First-principles data

Formula, Symmetry, System, Theory, Computed HOMO-LUMO gap [eV]
SnGeSi, No. 156, "neutral Ge vacancy (next to 1 Ge and 3 Sn), 36-site supercell", GGA-PBE, 0.000